Simulation summary

At the r2SCAN+rVV10 level, VNb<sub>3</sub>S<sub>8</sub> (space group R-3m) shows a states at the Fermi level per eV per atom of its element (Nb 4d) of 0.73, a states at the Fermi level per eV per atom of its element (V 3d) of 1.14 and a states at the Fermi level per eV per atom of its element (S 3p) of 0.17.

According to r2SCAN, FrYSe<sub>2</sub>O<sub>8</sub> (space group P-3) has a mean electron mass of 0.61 m_e.

At the r2SCAN+rVV10 level, IrBa<sub>6</sub>Te<sub>2</sub>I<sub>3</sub> (space group C2/m) shows a mean Bader basin volume (Ba) of 30.7 Å³, a mean Bader basin volume (Ir) of 47.4 Å³, a mean Bader basin volume (Te) of 54.8 Å³ and a mean Bader basin volume (I) of 54.9 Å³.

According to r2SCAN+rVV10, C28H28N2NiO2S4 (space group P-1) has a site moments (N) of 0.04 μB and a site moments (Ni) of 1.46 μB.

At the r2SCAN level, ZnF<sub>3</sub> (space group Pm-3m) shows a nearest neighbours (Zn–F) of 1.90 Å.

At the r2SCAN level, W<sub>3</sub>VTa<sub>2</sub> (space group P4/mmm) shows an absorption of a small sphere in water (400 to 700 nm) of 12 μm²/μm³ and an absorption of a small sphere in water (700 to 1350 nm) of 4.8 μm²/μm³.

At the r2SCAN level, LaNiP (space group P63/mmc) shows a mean interband ε2 from 800 to 2500 nm of 18.

At the r2SCAN+rVV10 level, NpTlLiCl<sub>6</sub> (space group P-31c) shows an electron density of states mass of 16 m_e, an effective density of conduction states at 300 K of 1.6e+21 per cm³, a distance to the next conduction band of its spin of 0.00 eV, a distance to the conduction bottom of the other spin of 0.51 eV, a hole mass of 7.6 m_e and a hole density of states mass of 5.1 m_e.

At the r2SCAN shifted to the HSE06 gap level, PuSbO<sub>5</sub> (space group C2/c) shows an onset of direct absorption at 1 per μm of 3.29 eV, a computed onset above band gap of 0.16 eV, an onset of direct absorption at 10 per μm of 4.31 eV, a direct absorption at 589 nm of 0.00 per μm and an efficiency of an ideal solar cell 0.5 μm thick by direct absorption of 2.2 %.

At the r2SCAN+U level, Sr4MnRuO8 (space group P4/mmm) (remark: metallic, and in good metals electrons carry most of the heat) shows a bulk over shear modulus of 1.77, a longitudinal sound speed of 6.52 km/s, a transverse sound speed of 3.70 km/s, a mean sound speed of 4.11 km/s, a Debye temperature of 516 K and a minimum lattice thermal conductivity of 1.4 W/(m K).

According to r2SCAN, Ga<sub>4</sub>IrY (space group Cmcm) has an electrons per atom (filled shells, Y 4d) of 2.1, a band centre from the Fermi level (filled shells, Y 4d) of -2.76 eV, an electrons per atom (filled shells, Ir 5d) of 8.1, a band centre from the Fermi level (filled shells, Ir 5d) of -3.09 eV, an electrons per atom (filled shells, Ga 4s) of 1.1 and a band centre from the Fermi level (filled shells, Ga 4s) of -6.59 eV.

According to r2SCAN, Mn<sub>17</sub>Y<sub>2</sub>C<sub>3</sub> (space group R3) has a field gradient Vzz (C) of 0.89 ×10²¹ V/m² and a field gradient's asymmetry (C) of 0.82.

At the HSE06 level, CdUMoO6 (space group P42nm) shows a computed least direct gap of 1.61 eV.

According to r2SCAN, Zn<sub>9</sub>Mn<sub>4</sub> (space group I-43m) has an elastic constant (C11) of 150 GPa, an elastic constant (C12) of 54.8 GPa and an elastic constant (C44) of 41.2 GPa.

At the r2SCAN level, Bi<sub>2</sub>InPd<sub>8</sub> (space group Immm) shows a colour CIELAB (L*) of 82, a colour CIELAB (a*) of -1, a colour CIELAB (b*) of 6 and a colour CIELAB (C*) of 6.

According to r2SCAN, Zn<sub>3</sub>Mg<sub>4</sub>Ca<sub>2</sub> (space group C2/m) has an electrons per atom (filled shells, Zn 3d) of 10 and a band centre from the Fermi level (filled shells, Zn 3d) of -7.47 eV.